First-principles data

| Crystal | Symmetry | System | Theory | Result |
|---|---|---|---|---|
| Zr$_2$N | P4$_2$/mnm, no. 136 | (310) facet | r2SCAN | surface energy 2.19 J/m2 |
| Cd2TeSe | R3m | - | r2SCAN | density 5.60 g/cm³; energy above competing phases 20 meV/atom; cohesive energy 2.38 eV/atom |